Computed values

HSE06 hybrid DFT run on TiPdSi (Pnma), (001) surface, 14.7 Å film finished: calculated VBM–CBM gap = 0.00 eV